Simulation summary

compound	space group	system	functional	adsorption energy of whole H2 in r2SCAN [eV]
TaTi5C3(010)	C2/m, monoclinic	-	r²SCAN	-0.48
Be12Mo(101)	I4/mmm, tetragonal	-	r²SCAN	-0.89
Tl5LiO8(110)	F-43m, cubic	-	r²SCAN	-0.09
CaSnSe2	P4/mmm	(110) surface	r²SCAN	-0.10
CuPrAs2(102)	P4/nmm, tetragonal	-	r²SCAN	-0.15
NiMg2Sc(010)	Cmcm, orthorhombic	-	r²SCAN	-0.10
AlLaSi2(10-12)	P-3m1, trigonal	-	r²SCAN	-0.15
InZnGeAs3(310)	C222_1, orthorhombic	-	r²SCAN	-0.05
VZn2O4(001)	P4_122, tetragonal	-	r²SCAN	-0.13
NbWB2	Amm2	(111) surface	r²SCAN	-0.58
BiInO2	P63/mmc	(10-10) surface	r²SCAN	-0.10
TaZr2B6(10-13)	P6/mmm, hexagonal	-	r²SCAN	-0.38